Calculated properties

InGaZnO4 in the amorphous phase, In atom (neighbours O at 2.12, 2.19, 2.19, 2.21 and 2.28 Å; H at 1.79 Å; nearest metal Ga at 2.96 Å; 1.79 Å from the defect) at interstitial H (charge -1; as H on metal; nearest metals In at 1.8 Å, In at 1.8 Å, Ga at 2.7 Å, Ga at 3.1 Å and In at 3.2 Å)
functional: LAK ΔSCF on r²SCAN geometries
remark: not checked against measurements; a learned potential made the glass; usually not the lowest form at this charge; without the cell's charged background, about 0.2 eV higher per unit of positive charge
core-level In 3d binding-energy shift (relative to its element's mean in the defect-free film): -0.31 eV